Compound; Method; ΔEc (GaAs relative to In0.1875Al0.375Ga0.4375As) [eV]; ΔEv (In0.1875Al0.375Ga0.4375As relative to GaAs) [eV]; Calculated energy gap of In0.1875Al0.375Ga0.4375As [eV]; Calculated energy gap of GaAs [eV]
In0.1875Al0.375Ga0.4375As/GaAs interface, coherently strained to (001)-oriented GaAs; HSE06 + SOC; -0.161; -0.135; 1.600; 1.304